Calculated properties

Sc5BiSe4(1 0 0) (Immm), 7.8 Å slab
functional: BEEF-vdW
work function φ: 3.7 eV

Mg2Y3In(10-10) (P-3m1), 9.1 Å slab
functional: r2SCAN+SOC
work function φ: 3.4 eV

Fr3Cu3Sb2 (R-3m)
functional: PET-MAD-S 1.6 (machine-learned potential)
bulk elastic modulus: 24 GPa

RbKC2(0 1 0) (Pnma), 14.3 Å slab
functional: PET-MAD-S 1.6 (machine-learned potential)
γ_surf: 0.3 J/m2

Co4Pt5Ni(1 1 0) (P4/mmm), 3.8 Å slab
functional: HSE06 hybrid DFT
calculated energy gap: 0.0 eV

thortveitite-type Sc2Ge2O7 (C2/m), In substituting for Ge, 1 in 6
functional: SevenNet-l3i5 (machine-learned potential)
energy of substitution: 2.8 eV

AgCd2GaS4 (I-42m)
functional: HSE06 hybrid DFT
calculated maximum gap around the Fermi energy: 2.101 eV
calculated energy of the lowest unoccupied state relative to the highest occupied state: 2.101 eV
experiment: AgCd2GaS4 (orthorhombic, Pmn21): optical gap = 2.15 eV (300 K)

BaCu2O2 (I41/amd), Re substituting for Cu, 1 in 12
functional: DFT-LDA
remark: doubtful: it includes the strain energy of another functional's geometry
energy of substitution: 3.2 eV

Ti5CrN6 (C2/m)
functional: PBEsol+DMFT
remark: not the ground state
max. long-lived d moment (PM state): 1.106 μ_B
largest unscreened (instantaneous) d-shell local moment: 2.033 μ_B
quasiparticle mass enhancement 1/Z: 1.616

Fe8N, thin (101)-oriented layer, thickness ≈ 8 Å, Co substituted for the outermost Fe
functional: r2SCAN meta-GGA
net spin moment: 2.3 Bohr magnetons per atom

In6NPSb4 (Pmm2), Sn substituting for Sb (site 1 of 2), 1 in 8
functional: HSE06 hybrid DFT
energy of substitution: 0.9 eV

VPd2NiGe2 (P-4m2)
functional: DFT (PBEsol)
remark: without LO-TO splitting
top zone-centre optical mode: 312 cm⁻¹

Y2Ge3N4O3 (P-421m)
functional: DFT (PBEsol)
bulk elastic modulus: 139 GPa

La2ScPdO6 (C2/m), neutral V_{O} defect (3-fold site), 30 atoms/cell
functional: OFR2
remark: doubtful: the average over energy may be far from the value at the Fermi level itself, and can even change the other way
density of states within about 0.4 eV of the Fermi energy: 0.179 states/eV per atom

Ti2WSi2 (P4/mbm)
functional: PET-MAD-S 1.6 (machine-learned potential)
c44: 120.2 GPa
Voigt-Reuss-Hill Poisson ratio ν_VRH: 0.222
polycrystalline longitudinal sound velocity: 6.558 km/s
speed of sound (shear waves, polycrystal): 3.922 km/s
ΘD (elastic): 528.5 K

MgPd5Zn2 (I4/mmm), (100) surface, 6.1 Å film
functional: r2SCAN meta-GGA
average nearest-neighbor distance: 2.588 angstrom
slab thickness between the outermost nuclei: 4.317 angstrom
closest atom–atom distance: 2.513 angstrom

IrCo2Pt(1 0 0) (P4/nmm), 5.6 Å slab
functional: r2SCAN meta-GGA
work function φ: 5.1 eV

Mo2PtC (P-3m1), N_{C} defect, 1/9 substitution
functional: SOGGA
density of states within about 0.4 eV of the Fermi energy: 0.704 states/eV per atom

InGaBAs3 (P1), Fe_{Ga} defect (site 2 of 2), 1/4 substitution
functional: r2SCAN+rVV10
remark: doubtful: the moment doesn't fit the electron count, so bands are partly filled on this k-mesh
M_tot per cell: 3.222 μ_B
maximum atom-resolved spin moment: 2.948 μ_B

VMo2 (Cmcm)
functional: r2SCAN meta-GGA
unit-cell parameter a: 3.092 angstrom
length of lattice vector b: 13.11 angstrom
cell parameter along the c axis: 4.373 angstrom
theoretical density: 9.101 g/cc
average nearest-neighbor distance: 2.654 angstrom
closest atom–atom distance: 2.642 angstrom

SnZnSSe (P3m1)
functional: rVV10
lowest zone-centre optic mode frequency (negative when imaginary): 17.59 cm⁻¹

Pd9AuSn2 (P4/mmm), neutral V_{Pd} defect (site 4 of 4), 24 atoms/cell
functional: HSE12s
density of states within about 0.4 eV of the Fermi energy: 0.432 states/eV per atom

Cu3AsS4 (P-43m), Sn_{S} defect, 1/16 substitution
functional: r2SCAN meta-GGA
unit-cell parameter a: 5.314 angstrom
average bond length at the dopant site (4 nearest neighbors): 2.683 angstrom
atomic volume change ΔΩ/Ω0: 3.224 %

Sc2NO (R-3m), neutral B_{i} defect, relative to the pure elements, supercell of 28 atoms
functional: r2SCAN meta-GGA
ΔEf: 3.7 eV

Zn2GeSi2O8 (C2/m), neutral V_{O} defect (next to 3 Si and 1 Zn), 39 atoms/cell
functional: DFT (PBEsol)
calculated maximum gap around the Fermi energy: 2.223 eV
calculated energy of the lowest unoccupied state relative to the highest occupied state: 2.223 eV

C15 NbCr2 (Fd-3m), In_{Cr} defect, 1/16 substitution
functional: OFR2
energy of substitution: 1.0 eV

AgAu2VSe4 (P-42m)
functional: AM05+U
volume per atom: 27 A^3/atom

CuAgCr2Sn2Se8 (Imm2)
functional: PET-OMat-S (machine-learned potential)
GH: 24.51 GPa
aggregate Young's modulus Y (VRH): 64.73 GPa
ω_max(Γ) of the simulation cell: 256.8 cm⁻¹
enthalpy of mixing ΔH_mix from the Imma end members CuCrSnSe4 and AgCrSnSe4: 6.090 meV/atom
Voigt-Reuss-Hill Poisson ratio ν_VRH: 0.320
polycrystalline longitudinal sound velocity: 4.002 km/s

ReSeTe(0 0 1) (F-43m), 15.3 Å slab
functional: HSE03+SOC
work function φ: 4.7 eV

FePt2, thin (10-10)-oriented layer, ≈13-Å-thick layer
functional: HISS
density of states within about 0.2 eV of the Fermi energy: 0.360 states/eV per atom
spin polarisation near the Fermi level: -41.50 %
maximum atom-resolved spin moment: 3.737 μ_B

Ti4SnTe8(0 0 1) (F-43m), 11.2 Å slab
functional: DFT (PBEsol)
average nearest-neighbor distance: 2.726 angstrom
slab thickness between the outermost nuclei: 8.987 angstrom
closest atom–atom distance: 2.621 angstrom

NiAg2Cu5 (R3m), Li_{Cu} defect (site 2 of 5), with 20% lithium
functional: WC
density of states within about 0.4 eV of the Fermi energy: 0.462 states/eV per atom
spin polarisation near the Fermi level: -9.33 %
M_tot per cell: 0.131 μ_B
maximum atom-resolved spin moment: 0.148 μ_B